{"compound": "CoAg7", "space_group": "Fmmm", "method": "PBEsol", "transverse speed of sound in a polycrystal [km/s]": 1.927, "elastic Debye temperature [K]": 256.5}
{"compound": "CdMgZn3S2Te3", "space_group": "Cm", "method": "PET-OMAD-S+D3(BJ) (machine-learned potential)", "transverse speed of sound in a polycrystal [km/s]": 1.988, "elastic Debye temperature [K]": 226.6}
{"compound": "Sr2Pt2Si5Ge", "space_group": "Amm2", "method": "SevenNet-l3i5 (machine-learned potential)", "transverse speed of sound in a polycrystal [km/s]": 2.002, "elastic Debye temperature [K]": 250.5}
{"compound": "NaSr2LaS4", "space_group": "P2/m", "method": "PBEsol", "transverse speed of sound in a polycrystal [km/s]": 2.880, "elastic Debye temperature [K]": 323.1}
{"compound": "Ag2AlBTe3Se", "space_group": "P1", "method": "PET-OMAD-S (machine-learned potential)", "transverse speed of sound in a polycrystal [km/s]": 1.806, "elastic Debye temperature [K]": 205.7}
{"compound": "Ni3PdO4", "space_group": "Fmmm", "method": "PET-OMAD-S (machine-learned potential)", "transverse speed of sound in a polycrystal [km/s]": 2.650, "elastic Debye temperature [K]": 410.1}
{"compound": "Cu3In2GaTe6", "space_group": "Cm", "method": "PET-OMAD-S (machine-learned potential)", "transverse speed of sound in a polycrystal [km/s]": 1.731, "elastic Debye temperature [K]": 188.8}
{"compound": "GaBAsSb", "space_group": "Pmm2", "method": "PBEsol", "transverse speed of sound in a polycrystal [km/s]": 2.981, "elastic Debye temperature [K]": 360.9}